DFT results

rSCAN gives MgZn2Se3 in P6_3mc, hexagonal an electron effective mass of 0.15 m_e.
DFT-PBEsol gives MgZnGeO4 in Cmc21 an electron effective mass of 0.26 m_e.
DFT (LDA) predicts that LiSbSe2 in R-3m, rhombohedral has an electron effective mass of 0.16 m_e.
r²SCAN+rVV10 gives Rb2CaThSe4 in P2/m, monoclinic an electron effective mass of 0.72 m_e.
DFT-r2SCAN predicts that HgN2 in C2/m, monoclinic has an electron effective mass of 0.19 m_e.
DFT-r2SCAN gives Ca4BiTe2Br in I4/mmm, tetragonal (remark: doubtful) an electron effective mass of 0.38 m_e.
HLE17 gives Na3PTe4 in I-43m, cubic an electron effective mass of 0.48 m_e.
WC gives Cu2AlBSe4 in I-4, tetragonal an electron effective mass of 0.13 m_e.
vdW-DF3-opt2 gives H4SnP2F2 in C2/m, monoclinic an electron effective mass of 0.27 m_e.
DFT-r2SCAN predicts that HfTi3Si2C6 in P3m1, trigonal has an electron effective mass of 0.74 m_e.
AM05 predicts that Cd4Zn2STe5 in P3m1 (remark: doubtful: the gap is so narrow that the bands may be inverted) has an electron effective mass of 0.07 m_e.
DFT-PBEsol gives Bi6WO12 in R-3, rhombohedral an electron effective mass of 0.77 m_e.
r²SCAN+rVV10+SOC predicts that KCdP in P6_3/mmc, hexagonal has an electron effective mass of 0.09 m_e.
DFT-PBEsol predicts that Cs3AgBr4 in Pm-3m has an electron effective mass of 0.34 m_e.
DFT-r2SCAN predicts that ZnInGaSeS2Te in P1 has an electron effective mass of 0.19 m_e.
r²SCAN+SOC gives Rb4MgP2 in R-3m, rhombohedral an electron effective mass of 0.25 m_e.
r²SCAN-L gives CdZn4S2Se3 in R3m, rhombohedral an electron effective mass of 0.14 m_e.
DFT-PBEsol gives CaLa2ZrO6 in R3, rhombohedral an electron effective mass of 1.04 m_e.
rev-vdW-DF2 predicts that ordered BaS0.25Se0.75 in R-3m, rhombohedral has an electron effective mass of 0.41 m_e.
DFT-PBEsol gives CuAgZnSiS4 in I-4, tetragonal an electron effective mass of 0.19 m_e.
DFT-PBEsol predicts that CdBe7S5Se3 in P3m1, trigonal has an electron effective mass of 0.50 m_e.
DFT-r2SCAN predicts that CaMg2NAs in P4/mmm, tetragonal has an electron effective mass of 0.07 m_e.
HISS gives Mg2Sc2N2SO in I4/mmm, tetragonal an electron effective mass of 0.35 m_e.
r²SCAN+rVV10 gives Pb4Ta2O9 in P63/m (remark: doubtful) an electron effective mass of 3.53 m_e.